Simulation summary

Compound & Symmetry & Case & Theory & Remark & Result \\
\hline
quartz (SiO$_{2}$) & P3$_{2}$21 & substitutional B impurity at the Si site adjacent to Cu in an interstitial position, charge -1, spin 1/2, about C2 symmetry, nucleus: O with 2 Si at 1.61 to 1.62 Å, 3.39 Å from the atom with the most spin, mean of 2 alike & PBEsol on HSE06 geometries & this charge is never the stable one & isotropic ¹⁷O hyperfine coupling a -7.34 MHz; axial ¹⁷O hyperfine coupling b (A∥ = a + 2b) -0.72 MHz; quadrupole coupling eQVzz/h of ¹⁷O -5.20 MHz; net spin on the atom (in its Voronoi cell) 0.011 electrons \\
alpha-Al$_{2}$O$_{3}$ & R-3c & substitutional C impurity at the O site adjacent to a substitutional N impurity at the O site, charge +2, spin 1/2, about C1 symmetry, nucleus: O with 4 Al at 1.84 to 1.96 Å, 2.64 Å from the atom with the most spin & r2SCAN on HSE06 geometries & in a test radical the isotropic part was over 25% off the all-electron value & isotropic ¹⁷O hyperfine coupling a -12.5 MHz; axial ¹⁷O hyperfine coupling b (A∥ = a + 2b) -4.66 MHz \\
monoclinic HfO2 & P21/c & Ru on Hf's site, charge 0, spin 1, about C1 symmetry, nucleus: O with 1 Ru at 1.95 Å and 2 Hf at 2.07 to 2.09 Å, 1.95 Å from the atom with the most spin & DD-PBE0 on HSE06 geometries & - & isotropic ¹⁷O hyperfine coupling a -2.06 MHz; axial ¹⁷O hyperfine coupling b (A∥ = a + 2b) -4.74 MHz; quadrupole coupling eQVzz/h of ¹⁷O -4.84 MHz; net spin on the atom (in its Voronoi cell) 0.038 electrons \\